Calculated properties

the gas-phase reaction SeH(NHMe) → SeH + NHMe by a collision-limit estimate on PBE0-D3(BJ) (remark: not checked against measurements) => log10 of an upper bound on the high-pressure rate constant in s⁻¹ at 200 °C -5.8, log10 of an upper bound on the high-pressure rate constant in s⁻¹ at 300 °C -1.7, log10 of an upper bound on the high-pressure rate constant in s⁻¹ at 400 °C 1.2
gas-phase reaction MoCl2(NH2)3 → MoCl2(NH2)2 + NH2 by a collision-limit estimate on r2SCAN-D4//PBE0-D3(BJ) (remark: not checked against measurements) => log10 of an upper bound on the high-pressure rate constant in s⁻¹ at 200 °C -10.0, log10 of an upper bound on the high-pressure rate constant in s⁻¹ at 300 °C -4.8, log10 of an upper bound on the high-pressure rate constant in s⁻¹ at 400 °C -1.2
gas-phase reaction SiEt(NMe2)3 → Si(NMe2)3 + Et by a collision-limit estimate on CCSD(T)//PBE0-D3(BJ) (remark: not checked against measurements) => log10 of an upper bound on the high-pressure rate constant in s⁻¹ at 200 °C -19.9, log10 of an upper bound on the high-pressure rate constant in s⁻¹ at 300 °C -12.8, log10 of an upper bound on the high-pressure rate constant in s⁻¹ at 400 °C -7.9
gas-phase reaction LaBr → La + Br by a collision-limit estimate on r2SCAN-D4//PBE0-D3(BJ) (remark: not checked against measurements; a ground state's spin is unsure; spin-orbit coupling is treated only roughly) => log10 of an upper bound on the high-pressure rate constant in s⁻¹ at 200 °C -34.7, log10 of an upper bound on the high-pressure rate constant in s⁻¹ at 300 °C -26.1, log10 of an upper bound on the high-pressure rate constant in s⁻¹ at 400 °C -20.1
gas-phase reaction [FeI2]2 → 2 FeI2 by a collision-limit estimate on ωB97M(2)//PBE0-D3(BJ) (remark: not checked against measurements; a ground state's spin is unsure) => log10 of an upper bound on the high-pressure rate constant in s⁻¹ at 200 °C -0.3, log10 of an upper bound on the high-pressure rate constant in s⁻¹ at 300 °C 3.0, log10 of an upper bound on the high-pressure rate constant in s⁻¹ at 400 °C 5.3
the gas-phase reaction LaCl2(OiPr) → LaCl2 + OiPr by a collision-limit estimate on CCSD(T)//PBE0-D3(BJ) (remark: not checked against measurements) => log10 of an upper bound on the high-pressure rate constant in s⁻¹ at 200 °C -36.6, log10 of an upper bound on the high-pressure rate constant in s⁻¹ at 300 °C -27.0, log10 of an upper bound on the high-pressure rate constant in s⁻¹ at 400 °C -20.2
gas-phase reaction Ga(OAc)3 → Ga(OAc)2 + OAc by a collision-limit estimate on r2SCAN-D4//PBE0-D3(BJ) (remark: not checked against measurements) => log10 of an upper bound on the high-pressure rate constant in s⁻¹ at 200 °C -25.2, log10 of an upper bound on the high-pressure rate constant in s⁻¹ at 300 °C -17.3, log10 of an upper bound on the high-pressure rate constant in s⁻¹ at 400 °C -11.7
gas-phase reaction WCl5(OiPr) → WCl4(OiPr) + Cl by a collision-limit estimate on CCSD(T)//PBE0-D3(BJ) (remark: not checked against measurements) => log10 of an upper bound on the high-pressure rate constant in s⁻¹ at 200 °C -6.7, log10 of an upper bound on the high-pressure rate constant in s⁻¹ at 300 °C -2.6, log10 of an upper bound on the high-pressure rate constant in s⁻¹ at 400 °C 0.3
gas-phase reaction BiMe2(iPr) → BiMe2 + iPr by a collision-limit estimate on ωB97M-V//PBE0-D3(BJ) (remark: not checked against measurements) => log10 of an upper bound on the high-pressure rate constant in s⁻¹ at 200 °C -0.9, log10 of an upper bound on the high-pressure rate constant in s⁻¹ at 300 °C 2.7, log10 of an upper bound on the high-pressure rate constant in s⁻¹ at 400 °C 5.2
gas-phase reaction AuMe3(py) → AuMe3 + pyridine, py: pyridine by a collision-limit estimate on ωB97M(2)//PBE0-D3(BJ) (remark: not checked against measurements) => log10 of an upper bound on the high-pressure rate constant in s⁻¹ at 200 °C 4.6, log10 of an upper bound on the high-pressure rate constant in s⁻¹ at 300 °C 7.2, log10 of an upper bound on the high-pressure rate constant in s⁻¹ at 400 °C 8.9
gas-phase reaction [ScPh3]2 → 2 ScPh3 by a collision-limit estimate on ωB97M(2)//PBE0-D3(BJ) (remark: not checked against measurements) => log10 of an upper bound on the high-pressure rate constant in s⁻¹ at 200 °C -12.6, log10 of an upper bound on the high-pressure rate constant in s⁻¹ at 300 °C -6.8, log10 of an upper bound on the high-pressure rate constant in s⁻¹ at 400 °C -2.7
gas-phase reaction NH2Cl → NH2 + Cl by a collision-limit estimate on ωB97M-V//PBE0-D3(BJ) (remark: not checked against measurements) => log10 of an upper bound on the high-pressure rate constant in s⁻¹ at 200 °C -12.2, log10 of an upper bound on the high-pressure rate constant in s⁻¹ at 300 °C -7.2, log10 of an upper bound on the high-pressure rate constant in s⁻¹ at 400 °C -3.7
the gas-phase reaction SnCl4 → SnCl3 + Cl by a collision-limit estimate on CCSD(T)//PBE0-D3(BJ) (remark: not checked against measurements) => log10 of an upper bound on the high-pressure rate constant in s⁻¹ at 200 °C -20.5, log10 of an upper bound on the high-pressure rate constant in s⁻¹ at 300 °C -13.9, log10 of an upper bound on the high-pressure rate constant in s⁻¹ at 400 °C -9.2
gas-phase reaction Hf(NiPr2)4 → Hf(NiPr2)3 + NiPr2 by a collision-limit estimate on PBE0-D3(BJ) (remark: not checked against measurements; the functionals disagree widely) => log10 of an upper bound on the high-pressure rate constant in s⁻¹ at 200 °C -15.6, log10 of an upper bound on the high-pressure rate constant in s⁻¹ at 300 °C -9.1, log10 of an upper bound on the high-pressure rate constant in s⁻¹ at 400 °C -4.5
gas-phase reaction SiF(OMe)3 → SiF(OMe)2 + OMe by a collision-limit estimate on r2SCAN-D4//PBE0-D3(BJ) (remark: not checked against measurements) => log10 of an upper bound on the high-pressure rate constant in s⁻¹ at 200 °C -33.4, log10 of an upper bound on the high-pressure rate constant in s⁻¹ at 300 °C -24.1, log10 of an upper bound on the high-pressure rate constant in s⁻¹ at 400 °C -17.6
gas-phase reaction [YBr3]2 → 2 YBr3 by a collision-limit estimate on ωB97M-V//PBE0-D3(BJ) (remark: not checked against measurements) => log10 of an upper bound on the high-pressure rate constant in s⁻¹ at 200 °C -3.5, log10 of an upper bound on the high-pressure rate constant in s⁻¹ at 300 °C 0.4, log10 of an upper bound on the high-pressure rate constant in s⁻¹ at 400 °C 3.2
gas-phase reaction SnH3(iBu) → SnH3 + iBu by a collision-limit estimate on r2SCAN-D4//PBE0-D3(BJ) (remark: not checked against measurements) => log10 of an upper bound on the high-pressure rate constant in s⁻¹ at 200 °C -8.4, log10 of an upper bound on the high-pressure rate constant in s⁻¹ at 300 °C -3.6, log10 of an upper bound on the high-pressure rate constant in s⁻¹ at 400 °C -0.3
gas-phase reaction AlMe2(Me-amd) → AlMe2 + Me-amd, Me-amd: N,N'-dimethylacetamidinato by a collision-limit estimate on CCSD(T)//PBE0-D3(BJ) (remark: not checked against measurements; the program warned about an electronic state) => log10 of an upper bound on the high-pressure rate constant in s⁻¹ at 200 °C -37.6, log10 of an upper bound on the high-pressure rate constant in s⁻¹ at 300 °C -27.6, log10 of an upper bound on the high-pressure rate constant in s⁻¹ at 400 °C -20.5
the gas-phase reaction Sn(NH2)3(NMe2) → Sn(NH2)3 + NMe2 by a collision-limit estimate on r2SCAN-D4//PBE0-D3(BJ) (remark: not checked against measurements) => log10 of an upper bound on the high-pressure rate constant in s⁻¹ at 200 °C -3.1, log10 of an upper bound on the high-pressure rate constant in s⁻¹ at 300 °C 0.8, log10 of an upper bound on the high-pressure rate constant in s⁻¹ at 400 °C 3.6
gas-phase reaction [Cd(NEt2)2]2 → 2 Cd(NEt2)2 by a collision-limit estimate on r2SCAN-D4//PBE0-D3(BJ) (remark: not checked against measurements) => log10 of an upper bound on the high-pressure rate constant in s⁻¹ at 200 °C 7.2, log10 of an upper bound on the high-pressure rate constant in s⁻¹ at 300 °C 9.6, log10 of an upper bound on the high-pressure rate constant in s⁻¹ at 400 °C 11.3
gas-phase reaction AlEt3(PH3) → AlEt3 + PH3 by a collision-limit estimate on ωB97M(2)//PBE0-D3(BJ) (remark: not checked against measurements; at the collision or kT/h limit) => log10 of an upper bound on the high-pressure rate constant in s⁻¹ at 300 °C 13.1, log10 of an upper bound on the high-pressure rate constant in s⁻¹ at 400 °C 13.1
gas-phase reaction Sc(MeCp)3 → Sc(MeCp)2 + MeCp by a collision-limit estimate on CCSD(T)//PBE0-D3(BJ) (remark: not checked against measurements) => log10 of an upper bound on the high-pressure rate constant in s⁻¹ at 200 °C -13.4, log10 of an upper bound on the high-pressure rate constant in s⁻¹ at 300 °C -7.3, log10 of an upper bound on the high-pressure rate constant in s⁻¹ at 400 °C -3.1
gas-phase reaction NbF5(OH2) → NbF5 + H2O by a collision-limit estimate on CCSD(T)//PBE0-D3(BJ) (remark: not checked against measurements) => log10 of an upper bound on the high-pressure rate constant in s⁻¹ at 200 °C 7.7, log10 of an upper bound on the high-pressure rate constant in s⁻¹ at 300 °C 9.1, log10 of an upper bound on the high-pressure rate constant in s⁻¹ at 400 °C 10.2
gas-phase reaction Ca(tfac)2 → Ca(tfac) + tfac, tfac: trifluoroacetylacetonato by a collision-limit estimate on CCSD(T)//PBE0-D3(BJ) (remark: not checked against measurements) => log10 of an upper bound on the high-pressure rate constant in s⁻¹ at 200 °C -38.4, log10 of an upper bound on the high-pressure rate constant in s⁻¹ at 300 °C -28.1, log10 of an upper bound on the high-pressure rate constant in s⁻¹ at 400 °C -20.8